compound & case & method & longest Al–C bond in the adsorbed species [Å] & longest intra-adsorbate C-C bond length [Å] \\
\hline
Al(CH3CH(CH2)CH3)3 adsorbed on Al/Ni-terminated NiAl(110) precovered with 1.2 iPr-dad per nm² & 1.64 nm² cell, iPr-dad: 1,4-diisopropyl-1,4-diazabutadiene & rev-vdW-DF2 & 2.00 & 1.54 \\